Simulation summary

monoclinic Ga2 Sb2 Se1 Te5 (Cm, No. 8) / r2SCAN+D3(BJ) / harmonic average of the effective mass of holes over crystal directions 0.453 m_e
orthorhombic rubidium scandium bromide (RbSc₂Br₇) (Cmmm, No. 65) / GGA-PBEsol (remark: doubtful) / harmonic average of the effective mass of holes over crystal directions 1.447 m_e
triclinic strontium aluminum gallium sulfide (Sr₂Al₃Ga₅S₁₄) (P1, No. 1) / r²SCAN (remark: doubtful) / harmonic average of the effective mass of holes over crystal directions 1.169 m_e
orthorhombic magnesium cadmium zinc telluride (MgCdZn₂Te₄) (Amm2, No. 38) / r²SCAN / harmonic average of the effective mass of holes over crystal directions 0.348 m_e
cubic barium calcium gold phosphide (BaCaAuP) (F4̄3m, No. 216) / mTASK / harmonic average of the effective mass of holes over crystal directions 0.285 m_e
monoclinic Ga2 O7 Si2 (C2/m, No. 12) / r²SCAN / harmonic average of the effective mass of holes over crystal directions 1.622 m_e
trigonal Al2 Ba2 Mo1 O9 Sr1 (P3̄m1, No. 164) / r2SCAN+D3(BJ)-ATM / harmonic average of the effective mass of holes over crystal directions 1.164 m_e / Γ-point frequency of the computational cell's topmost phonon branch 782.2 cm⁻¹ / energy relative to the composition-weighted average of Sr₃Al₂MoO₉ and Ba₃Al₂MoO₉ in their P3̄m1 forms 6.631 meV atom⁻¹
LaLiOSe (P4/nmm) / LDA / harmonic average of the effective mass of holes over crystal directions 0.601 m_e
hexagonal potassium silver fluoride (KAgF₂) (P6₃/mmc, No. 194) / GGA-PBEsol / harmonic average of the effective mass of holes over crystal directions 5.352 m_e / G_Hill 5.18 GPa / Young's modulus E in the Hill approximation 15.04 GPa / elastic stiffness constant C11 64.13 GPa / elastic stiffness constant C12 43.79 GPa
Be4Mg3Se2Te5 (R3m) / r²SCAN / harmonic average of the effective mass of holes over crystal directions 0.498 m_e
triclinic Ga2 S1 Se3 Zn1 (P1, No. 1) / GGA-PBEsol / harmonic average of the effective mass of holes over crystal directions 0.309 m_e / G_Hill 27.13 GPa / Young's modulus E in the Hill approximation 67.51 GPa / Hill-averaged Poisson ratio 0.244 / isotropic aggregate VP 4.027 km s⁻¹ / aggregate shear-wave velocity VS 2.343 km s⁻¹
Rb2InLuS4 (P2/m) / r²SCAN (remark: doubtful) / harmonic average of the effective mass of holes over crystal directions 0.622 m_e
trigonal silver indium gallium oxide (Ag₂InGaO₄) (P3̄m1, No. 164) / GGA-PBEsol (remark: doubtful) / harmonic average of the effective mass of holes over crystal directions 1.217 m_e
cubic Li-Hf-Rh-Pb compound LiHfRhPb (F4̄3m, No. 216) / GGA-PBEsol / harmonic average of the effective mass of holes over crystal directions 0.543 m_e / G_Hill 59.26 GPa / Young's modulus E in the Hill approximation 154.3 GPa / elastic stiffness constant C11 180.4 GPa / elastic stiffness constant C12 104.9 GPa
RhAlBr6 (C2) / mBEEF (remark: doubtful) / harmonic average of the effective mass of holes over crystal directions 2.933 m_e
tetragonal magnesium mercury zinc sulfide (MgHgZn₂S₄) (I4̄2m, No. 121) / EV93 / harmonic average of the effective mass of holes over crystal directions 0.528 m_e
BaAg2SiSe3S (Cm) / GGA-PBEsol / harmonic average of the effective mass of holes over crystal directions 0.406 m_e / Γ-point frequency of the computational cell's topmost phonon branch 488.5 cm⁻¹ / energy relative to the composition-weighted average of BaAg₂SiSe₄ and BaAg₂SiS₄ in their I4̄2m forms 3.833 meV atom⁻¹
rhombohedral zinc tin sulfide (ZnSnS₃) (R3̄, No. 148) / GGA-PBEsol / harmonic average of the effective mass of holes over crystal directions 0.503 m_e / G_Hill 16.62 GPa / Young's modulus E in the Hill approximation 43.01 GPa / elastic stiffness constant C11 131.9 GPa / elastic stiffness constant C12 50.03 GPa
trigonal sodium mercury indium bromide (NaHgInBr₆) (P312, No. 149) / TASK (remark: doubtful) / harmonic average of the effective mass of holes over crystal directions 1.879 m_e
hexagonal lithium cadmium arsenide (LiCdAs) (P6₃mc, No. 186) / TASK / harmonic average of the effective mass of holes over crystal directions 0.190 m_e
orthorhombic Cd1 Se3 Te2 Zn4 (Imm2, No. 44) / MVS (remark: doubtful) / harmonic average of the effective mass of holes over crystal directions 0.379 m_e
monoclinic N1 S1 Sb1 (P2₁/c, No. 14) / HLE17 / harmonic average of the effective mass of holes over crystal directions 0.927 m_e
monoclinic zinc cadmium mercury selenide (ZnCd₂HgSe₄) (Cm, No. 8) / r2SCAN+SOC / harmonic average of the effective mass of holes over crystal directions 0.174 m_e / energy relative to the composition-weighted average of CdHgSe₂ and ZnCdSe₂ in their Cm forms 5.938 meV atom⁻¹
tetragonal beryllium silver iodide (BeAg₂I₄) (I4̄2m, No. 121) / GGA-PBEsol / harmonic average of the effective mass of holes over crystal directions 0.538 m_e / G_Hill 7.05 GPa / Young's modulus E in the Hill approximation 18.69 GPa / elastic stiffness constant C11 23.58 GPa / elastic stiffness constant C12 11.31 GPa